First-principles data

formula	system	theory	remark	b(¹⁸³W) (hyperfine tensor with A∥ = a + 2b) [MHz]
monoclinic HfO2	complex of Si incorporated on the Hf sublattice and W incorporated on the Hf sublattice (Si_Hf–W_Hf), charge 0, spin 1, about C1 symmetry, nucleus: W with 7 O at 2.03 to 2.36 Å, part of the defect and with the most spin	HSE06	transition-metal guests' couplings missed their lab check; the orbital term is left out, and may be large; the isotropic part lacks core polarization; in a test radical the isotropic part was over 25% off the all-electron value	12.7